Calculated properties

Formula & Space group & Case & Theory & Remark & Ionization potential [eV] & expt. \\
\hline
SeTeZn$_{2}$ & Pmn2$_{1}$ & (100) slab, 8.3 Å thick & DFT (LDA) & - & 5.76 & - \\
Zn5S2SeTe2 & Imm2 & (010) surface, 8.2 Å film & DFT-PBE & - & 5.17 & - \\
stishovite (silica) & - & (001) slab, 4.0 Å thick & HSE06@PBE & - & 8.42 & SiO2 (amorphous): ionisation energy = 9.4 eV \\
zinc chloride (ZnCl$_{2}$) & I$\bar{4}$2d & (110) slab, 7.8 Å thick & HSE06@PBE & - & 8.77 & - \\
BNbO$_{4}$ & I4$_{1}$/amd & (110) slab, 6.7 Å thick & DFT-PBE & - & 7.84 & - \\
GaAl2As3 & Imm2 & (100) surface, 6.1 Å film & HSE06@PBE & - & 5.66 & - \\
Al3AsSb2 & P3m1 & (11-20) surface, 10.6 Å film & DFT-PBEsol & - & 4.97 & - \\
magnesium silicon nitride (MgSiN$_{2}$) & R$\bar{3}$m & (11$\bar{2}$0) slab, 4.2 Å thick & DFT (LDA) & - & 4.25 & - \\
hafnium disulfide (HfS$_{2}$) & - & sheet & DFT-PBE & - & 6.43 & - \\
SSeW & P$\bar{3}$m1 & sheet, thickness of 2 layers & DFT-r2SCAN & - & 4.65 & - \\
CuPt-ordered AlAs$_{2}$Ga & - & (11$\bar{2}$0) slab, 16.0 Å thick & DFT-r2SCAN & - & 5.41 & - \\
AlIn$_{2}$P$_{3}$ & Imm2 & (010) slab, 6.1 Å thick & HSE06@PBE & - & 5.66 & - \\
GeSb$_{2}$Se$_{4}$ & - & sheet & rev-vdW-DF2 & doubtful & 5.01 & - \\
Hf3Se2S4 & - & sheet & DFT-HSE06 & - & 6.53 & - \\
silicon (Si) & - & (001) slab, slab thickness 13.7 Å, H-passivated & DFT-PBE & - & 4.94 & - \\
carbon dioxide (CO$_{2}$) & - & (0001) film, around 8 angstroms thick, outermost oxygen swapped out for selenium & HSE06@PBE & - & 5.68 & - \\
gallium(II) sulfide (GaS) & - & sheet, biaxial strain ε$_{∥}$ = +1.2% & DFT (LDA) & - & 6.17 & - \\
BiSbSeTe$_{2}$ & C2/m & sheet, thickness of 2 layers & HSE06@PBE & - & 4.99 & - \\
Bi$_{2}$NbO$_{8}$V & I$\bar{4}$m2 & (100) slab, 11.1 Å thick & DFT-PBEsol & - & 7.23 & - \\
diindium pentatelluride (In$_{2}$Te$_{5}$) & I4/m & (100) slab, 12.0 Å thick & PBE+D3(BJ) & - & 5.08 & - \\
2H-tungsten ditelluride & P6$_{3}$/mmc & sheet, layer number N = 1 & rev-vdW-DF2 & - & 4.91 & - \\
Ga$_{4}$SSe$_{3}$ & Cm & sheet, thickness of 4 layers & rVV10 & doubtful & 5.22 & - \\
Sb$_{4}$SeTe$_{5}$ & C2/m & sheet, layer number N = 1 & HSE06@PBE & - & 5.07 & - \\
AlBCO & P3m1 & sheet, 1 layer & DFT (LDA) & doubtful & 4.67 & - \\
Cd$_{3}$MgO$_{4}$ & Amm2 & (010) slab, 12.9 Å thick & DFT-HSE06 & - & 6.30 & - \\
VReS4 & - & sheet & DFT-PBE & - & 5.63 & - \\
B3 magnesium telluride & - & (110) slab, 6.9 Å thick & HSE06@PBE & - & 6.17 & - \\
hexagonal-diamond Ge & P63/mmc & (11-20) surface, 6.1 Å film, hydrogen-capped & DFT-PBE & - & 4.97 & - \\
Cd$_{2}$S$_{4}$SeZn$_{3}$ & R3m & (11$\bar{2}$0) slab, 4.0 Å thick & DFT-PBEsol & - & 5.99 & - \\
carobbiite (potassium fluoride) & - & (001) slab, 21.2 Å thick & PBE+D3 & - & 6.03 & KF (Fm-3m): ionisation energy = 10.44 eV (photoelectric threshold) \\
antimony oxybromide (SbOBr) & P4/nmm & sheet, layer number N = 1 & DFT-HSE06 & - & 7.39 & - \\
AlAs$_{2}$In$_{2}$P & Cm & (010) slab, 6.3 Å thick & PBEsol+D3(BJ) & - & 5.17 & - \\